1. monoclinic InGa3Al2N6 (Cm): PBEsol calculated widest gap in the density of states around EF 1.792 eV, calculated E_gap (HOMO-LUMO) 1.792 eV
2. HfSi (P63/mmc), (10-10) surface, 9.6 Å film: PBEsol (remark: doubtful) DOS within ~0.2 eV of EF 0.335 states/eV per atom
3. ZnRh2O4 (Fd-3m), neutral O vacancy, 56-atom cell, from the pure elements: r2SCAN defect formation energy 3.28 eV
4. Bi4Sb2Te9, 2D sheet: HSE06@PBE conduction band minimum below the vacuum level 4.11 eV
5. cubic RhPt3 (Pm-3m): AM05 (remark: doubtful: it includes the strain energy of another functional's geometry) alloy formation energy referenced to the Fm-3m phases of platinum and rhodium -6.492 meV/atom
6. ordered PtGe0.5Si0.5, (001)-oriented film, approximately 7 Å thick, indexed in the ordered unit cell, with V on the outermost Ge sites: PBEsol DOS within ~0.2 eV of EF 0.601 states/eV per atom, spin polarization ratio near the Fermi energy 31.16 %, maximum spin magnetic moment on a single atom 1.923 Bohr magnetons
7. WMoAl10 (P312), In substituting for Al (site 3 of 5), 1 in 30: MACE-MPA-0 (machine-learned potential) energy of substitution 1.10 eV
8. rhombohedral AlNbN2(11-20) surface (R-3m), t_film = 8.6 Å: PBE DOS within ~0.2 eV of EF 0.204 states/eV per atom
9. alpha-ThSi2-type lanthanum disilicide(100) surface, t_film = 4.3 Å: LDA (remark: doubtful: it includes the strain energy of another functional's geometry) specific surface energy 1.22 J/m2
10. trigonal CaMgTe2(11-20) surface (P3m1), t_film = 7.1 Å: PBE conduction band minimum below the vacuum level 2.36 eV
11. rhombohedral MnBi2Te4 (R-3m): r2SCAN total magnetic moment per atom 0.71 μ_B/atom
12. cubic AuCd3 (Pm-3m): rev-vdW-DF2 DOS within ~0.4 eV of EF 0.278 states/eV per atom